Calculated properties

- BiHfZr [I4mm], (110)-oriented surface, 5.3 Å thin film: r2SCAN+SOC calculated VBM–CBM gap 0.00 eV
- AlPdSr₂ [R3m], (112̄0)-oriented surface, 17.4 Å thin film: DFT (r2SCAN) D(E) averaged from about 0.2 eV below to about 0.2 eV above E_F 0.758 states/eV per atom
- Al₄Cl₄S₃Se [P3m1]: r2SCAN+D3(BJ) compression modulus 28 GPa
- Al₃PtSi₂Y₃ [P6̄2m]: DFT (r2SCAN) mean atomic volume 19.3 Å³ per atom
- Pd₄Sn [Fdd2], (100)-oriented surface, 7.2 Å thin film: DFT (r2SCAN) mean nearest-neighbour distance 2.711 Å, film thickness measured between the outermost atomic centers 4.697 Å, shortest nearest-neighbor distance 2.695 Å
- Al₂CuIr [Cmme], neutral Al antisite on the Cu site (AlCu), 32-atom supercell, elemental reference states: optB88-vdW (remark: doubtful: it includes the strain energy of another functional's geometry) defect formation energy 1.52 eV
- ordered Hf₀.₅Zr₀.₅Ag [P4mm], (110)-oriented surface, 12.1 Å thin film: v2-sregTM D(E) averaged from about 0.2 eV below to about 0.2 eV above E_F 0.691 states/eV per atom
- Cu₃La₂MgZn₄ [P4̄m2], neutral Cu-site vacancy (VCu) (8-fold site), 30-site supercell: DFT (r2SCAN) (remark: doubtful: the cells may differ in a second way, such as a distortion that only some of them made, so their differences needn't come from the stated change) D(E) averaged from about 0.4 eV below to about 0.4 eV above E_F 0.666 states/eV per atom
- CaO₃Zr [R3̄], (0001)-oriented surface, 10.1 Å thin film: DFT (r2SCAN) surface energy per unit area 0.99 J m⁻²
- CuIn₄Ir [Fmmm], Fe at the Cu position (FeCu), on 1 of 4 sublattice sites: HISS D(E) averaged from about 0.4 eV below to about 0.4 eV above E_F 0.392 states/eV per atom, degree of spin polarisation around E_F 0.32 %, total spin moment m_s of the cell 3.311 μ_B, maximum local spin moment 3.369 μ_B
- Fe₅NiPt₄ [Pmmm], (110)-oriented surface, 4.3 Å thin film: DFT (PBEsol) (remark: doubtful) degree of spin polarisation around E_F -69.93 %
- Na4AuCoO5 [Cmcm], neutral O vacancy (3-fold site), 44-atom cell: DSH calculated E_LUMO − E_HOMO 0.902 eV, total spin moment m_s of the cell 14 μ_B, maximum local spin moment 3.242 μ_B